Compound  Space group  Case  Functional  Ar-Si bond length (4 nearest Si atoms) [Å]  Ar–Si stretching force constant for the 4 nearest Si neighbors [eV/Å²]  Distance from Ar to each of its 5th through 10th closest Si neighbors [Å]  Radial spring constant between argon and the 5th to 10th closest silicon atoms [eV/Å²]
diamond cubic Si  Fd-3m  interstitial Ar, neutral  r²SCAN  2.54  4.2  2.82  2.9